First-principles data

At the rev-vdW-DF2 level, PtSnWSe₆ [P3m1, No. 156] shows a near-Fermi-level density of states (DOS, window half-width ≈ 0.2 eV) of 0.204 states/eV per atom.

At the rSCAN level, Ru₂CoNi [P4/mmm, No. 123] shows a near-Fermi-level density of states (DOS, window half-width ≈ 0.2 eV) of 0.914 states/eV per atom, a spin polarisation of the electronic states near the Fermi level of 7.01 % and a highest spin moment of any atom of 2.040 μB.